According to PBEsol at r²SCAN's lattice, Cl on Te's site next to Na on Cd's site in zinc-blende CdTe in F-43m (charge 0, C3v symmetry) (remark: the cell may be too small) has a bond length Cl-Na (at the defect, 64-site cell, one k-point) of 2.727 Å.